Computed values

hydroxylated m-HfO₂(1̄11) slab with 2.3 singly coordinated and 2.3 bridge-bonded OH groups per nm² of surface, C atom (bonded to 3 H and C; one of 3 alike) of intact adsorbed tBuOH, surface coverage 0.76 nm⁻²; HSE06 ΔSCF on r²SCAN+rVV10 geometries (remark: its lab check passed, but had no case like this); C 1s core ionization energy (relative to the vacuum level of the surface with no adsorbate, calibrated using one experimental peak): 290.01 eV
β-Si3N4(0001) with 6.0 NH2 and 6.0 NH per nm², C atom (in C4H10O2Sb; bonded to 2 H, O and C; one of 2 alike) of the adsorbed product of the step N-H* + Sb(OEt)3 → N-Sb(OEt)2* + EtOH, coverage 0.67 per nm²; HSE06 ΔSCF on r²SCAN+rVV10 geometries (remark: its lab check passed, but had no case like this; the product may have lower forms; less sure, as electrons probably drifted into a level that the hole pulls down); C 1s core ionization energy (relative to the vacuum level of the surface with no adsorbate, calibrated using one experimental peak): 290.11 eV
bare (110)-oriented tantalum surface, C atom (in C6H18HfN3; bonded to 3 H and N; C-N 1.44 Å) of the adsorbed product of the step Hf(NMe2)4 → Hf(NMe2)3* + NMe2*, surface coverage 0.81 nm⁻²; PBEsol ΔSCF on r²SCAN+rVV10 geometries (remark: its lab check passed, but had no case like this; the product may have lower forms; the hole is probably overscreened in this small cell; a charge-transfer final state, so the main line may lie higher); C 1s binding energy (referenced to the Fermi level, calibrated to one measured line): 285.71 eV
clean NiSi(010) slab (Miller indices referred to the Pnma cell with b shortest), C atom (bonded to H, 2 C and Ru; one of 5 alike) of intact adsorbed RuCp2, surface coverage 0.89 nm⁻²; r²SCAN ΔSCF on r²SCAN+rVV10 geometries (remark: its lab check passed, but had no case like this; the thin slab distorts; the surface is metastable, as it has a lower form; partly dissociated, with a bond stretched by over 18%); C 1s binding energy (referenced to the Fermi level, calibrated to one measured line): 284.91 eV
hydroxylated α-Al₂O₃(0001) surface with 15.3 bridging OH groups per nm², C atom (in a molecule with no bond to the surface; bonded to 2 H and 2 C; one of 2 alike) of intact adsorbed (benzene)(1,3-cyclohexadiene)ruthenium, surface coverage 0.73 nm⁻²; PBEsol ΔSCF on r²SCAN+rVV10 geometries (remark: its lab check passed, but had no case like this); C 1s core ionization energy (relative to the vacuum level of the surface with no adsorbate, calibrated using one experimental peak): 289.10 eV
α-cristobalite SiO2(101) with 4.9 single silanols per nm², C atom (in C10H10LaO3; bonded to H, O and 2 C; one of 2 alike) of the adsorbed product of the step O-La(C5H5)2* + O3 → O-La(C5H5)(C5H5O3)* (earlier: LaCp3 binds at O-H and loses Cp as CpH), coverage 0.61 per nm²; r²SCAN ΔSCF on r²SCAN+rVV10 geometries (remark: its lab check passed, but had no case like this; the product may have lower forms; less sure, as electrons probably drifted into a level that the hole pulls down); C 1s core ionization energy (relative to the vacuum level of the surface with no adsorbate, calibrated using one experimental peak): 291.31 eV
bare Si(100), with buckled dimers (p(2×2)), C atom (bonded to 3 H and Pt; C-Pt 2.12 Å; one of 2 alike) of intact adsorbed Pt(MeCp)Me3, coverage 0.85 per nm²; r²SCAN ΔSCF on r²SCAN+rVV10 geometries (remark: its lab check passed, but had no case like this; partly dissociated, with a bond stretched by over 18%; at best metastable, as a reacted form is lower); C 1s core ionization energy (relative to the vacuum level of the surface with no adsorbate, calibrated using one experimental peak): 288.06 eV
bare (111)-oriented rhodium surface, C atom (bonded to 3 H and Si; one of 2 alike) of intact adsorbed SiMe2Cl2, surface coverage 1.01 nm⁻²; r²SCAN ΔSCF on r²SCAN+rVV10 geometries (remark: its lab check passed, but had no case like this; at best metastable, as a reacted form is lower; the hole is probably overscreened in this small cell); C 1s binding energy (referenced to the Fermi level, calibrated to one measured line): 284.61 eV
hydroxylated cubic bixbyite Y₂O₃(111) (3.1 bridging OH/nm²), C atom (in C2H6In; bonded to 3 H and In; C-In 2.18 Å) of the adsorbed product of the step O-H* + InMe3 → O-InMe2* + CH4, surface coverage 0.52 nm⁻²; HSE06 ΔSCF on r²SCAN+rVV10 geometries (remark: its lab check passed, but had no case like this; the product may have lower forms); C 1s core ionization energy (relative to the vacuum level of the surface with no adsorbate, calibrated using one experimental peak): 288.25 eV
pristine (101) facet of anatase TiO₂, C atom (bonded to H and 2 C) of intact adsorbed pyrrole, surface coverage 0.86 nm⁻²; PBEsol ΔSCF on r²SCAN+rVV10 geometries; C 1s core ionization energy (relative to the vacuum level of the surface with no adsorbate, calibrated using one experimental peak): 289.50 eV
bare (111)-oriented palladium surface, C atom (bonded to 3 H and C) of intact adsorbed EtOH, surface coverage 0.95 nm⁻²; PBEsol ΔSCF on r²SCAN+rVV10 geometries; C 1s binding energy (referenced to the Fermi level, calibrated to one measured line): 284.11 eV
bare (110) face of GaAs, C atom (bonded to O and 2 C) of intact adsorbed hexafluoroacetylacetone (enol), surface coverage 0.74 nm⁻²; HSE06 ΔSCF on r²SCAN+rVV10 geometries (remark: its lab check passed, but had no case like this; less sure, as electrons probably drifted into a level that the hole pulls down); C 1s core ionization energy (relative to the vacuum level of the surface with no adsorbate, calibrated using one experimental peak): 291.38 eV
Pt(111) with a quarter monolayer of O adsorbed at fcc hollows in a (2×2) pattern, C atom (in C9H15Pt; bonded to 3 H and Pt; 5.1 Å above the adsorbate-free surface's top heavy atom) of the adsorbed product of the step Pt(MeCp)Me3 → C9H15Pt* + H* (Pt(MeCp)Me3 dissociates at a C-H bond of the ring's methyl), surface coverage 0.94 nm⁻²; RPBE ΔSCF on r²SCAN+rVV10 geometries (remark: its lab check passed, but had no case like this; the program warned about the relaxation's electronic state; the product may have lower forms; a charge-transfer final state, so the main line may lie higher); C 1s binding energy (referenced to the Fermi level, calibrated to one measured line): 283.87 eV
bare (111)-oriented iridium surface, C atom (in C2H5N; bonded to 2 H and N, and to Ir of the surface) of the adsorbed product of the step NMe2* → MeN=CH2* + H* (earlier: NMe2 is adsorbed alone), surface coverage 0.98 nm⁻²; RPBE ΔSCF on r²SCAN+rVV10 geometries (remark: its lab check passed, but had no case like this; the product may have lower forms); C 1s binding energy (referenced to the Fermi level, calibrated to one measured line): 284.09 eV
bare monoclinic ZrO2(-111), C atom (in C12H10Co2O6; bonded to O and Co; one of 5 alike) of reacted dicobalt hexacarbonyl tert-butylacetylene (rearranged), coverage 0.75 per nm²; HSE06 ΔSCF on r²SCAN+rVV10 geometries (remark: its lab check passed, but had no case like this; other products may be lower; less sure, as electrons probably drifted into a level that the hole pulls down); C 1s core ionization energy (relative to the vacuum level of the surface with no adsorbate, calibrated using one experimental peak): 293.40 eV
Si₀.₅Ge₀.₅(100)-(2×1):Cl with one Cl per dimer atom, C atom (in C2H5; bonded to 3 H and C) of reacted AlEt3 (split into C4H10AlCl (with Cl from the slab, with no bond to the surface) and C2H5 (on Si)), surface coverage 0.82 nm⁻²; HSE06 ΔSCF on r²SCAN+rVV10 geometries (remark: its lab check passed, but had no case like this; one random arrangement of the alloy; other products may be lower); C 1s core ionization energy (relative to the vacuum level of the surface with no adsorbate, calibrated using one experimental peak): 289.75 eV
hydroxylated w-ZnO(101̄0), 3.0 OH_t + 3.0 OH_b + 3.0 H₂O per nm², C atom (in C9H24HfN3; bonded to 3 H and N; 1.7 Å above the adsorbate-free surface's top heavy atom; one of 2 alike) of the adsorbed product of the step O-H* + Hf(NEtMe)4 → O-Hf(NEtMe)3* + HNEtMe, surface coverage 0.75 nm⁻²; PBEsol ΔSCF on r²SCAN+rVV10 geometries (remark: its lab check passed, but had no case like this; the product may have lower forms); C 1s core ionization energy (relative to the vacuum level of the surface with no adsorbate, calibrated using one experimental peak): 289.48 eV
bare (100)-oriented copper surface, C atom (in CO; bonded to O, and to 4 Cu of the surface) of the adsorbed product of the step CoCp(CO)2 → Co(C5H5)(CO)* + CO*, surface coverage 0.99 nm⁻²; RPBE ΔSCF on r²SCAN+rVV10 geometries (remark: its lab check passed, but had no case like this; the product may have lower forms); C 1s binding energy (referenced to the Fermi level, calibrated to one measured line): 285.43 eV
clean C54 TiSi₂(001) surface, C atom (in C9H24N3Ti; bonded to 3 H and N; C-N 1.44 Å) of reacted Ti(NEtMe)4 (split into C9H24N3Ti (on Si and Ti) and C3H8N (on Ti)), surface coverage 0.64 nm⁻²; RPBE ΔSCF on r²SCAN+rVV10 geometries (remark: its lab check passed, but had no case like this; the thin slab distorts; the surface is metastable, as it has a lower form; other products may be lower); C 1s binding energy (referenced to the Fermi level, calibrated to one measured line): 285.72 eV
bare (110)-oriented molybdenum surface, C atom (in C14H20HfO; bonded to 3 C, and to Mo of the surface) of reacted Hf(MeCp)2Me(OMe) (rearranged), surface coverage 0.65 nm⁻²; PBEsol ΔSCF on r²SCAN+rVV10 geometries (remark: its lab check passed, but had no case like this; other products may be lower); C 1s binding energy (referenced to the Fermi level, calibrated to one measured line): 284.12 eV
amorphous InGaZnO₄ bearing 6.9 OH groups per square nanometer, C atom (in C7H11NZr; bonded to H, 2 C and Zr; one of 5 alike) of the adsorbed product of the step O-H* + O-Zr(C5H5)(NMe2)2* → (O)2Zr(C5H5)(NMe2)* + HNMe2 (earlier: ZrCp(NMe2)3 binds at O-H and loses NMe2 as HNMe2), surface coverage 0.86 nm⁻²; HSE06 ΔSCF on r²SCAN+rVV10 geometries (remark: its lab check passed, but had no case like this; one small patch, and a learned potential made the glass; the surface is metastable, as it has a lower form; the product may have lower forms); C 1s core ionization energy (relative to the vacuum level of the surface with no adsorbate, calibrated using one experimental peak): 290.12 eV
O-covered W(110) (0.50 ML, threefold sites, 2×1), C atom (in C2H5; bonded to 2 H and C, and to 2 W of the surface) of the adsorbed product of the step ZnEt2 → ZnEt* + Et*, surface coverage 0.88 nm⁻²; PBEsol ΔSCF on r²SCAN+rVV10 geometries (remark: its lab check passed, but had no case like this; the product may have lower forms); C 1s binding energy (referenced to the Fermi level, calibrated to one measured line): 283.86 eV
bare (111)-oriented aluminum surface, C atom (bonded to 3 H and N; one of 8 alike) of intact adsorbed Ti(NMe2)4, surface coverage 0.91 nm⁻²; PBEsol ΔSCF on r²SCAN+rVV10 geometries (remark: its lab check passed, but had no case like this; partly dissociated, with a bond stretched by over 18%); C 1s binding energy (referenced to the Fermi level, calibrated to one measured line): 285.73 eV
bare (101̄0) face of AlN, C atom (bonded to O and Co) of intact adsorbed CoCp(CO)2, surface coverage 1.08 nm⁻²; HSE06 ΔSCF on r²SCAN+rVV10 geometries (remark: its lab check passed, but had no case like this; less sure, as electrons probably drifted into a level that the hole pulls down); C 1s core ionization energy (relative to the vacuum level of the surface with no adsorbate, calibrated using one experimental peak): 292.34 eV